Computed values

Compound  Symmetry  Method  Modulus of rigidity [GPa]  Young's modulus [GPa]  Transverse contraction ratio  ρ_calc [g/cm3]  Bulk modulus [GPa]  AU
Hf3Ir3GaGe2  P-62m  r²SCAN  102  263  0.29  15  212  0.04
AgSbAsO6  C2/c  r²SCAN  50.3  132  0.31  6.18  98.2  1.6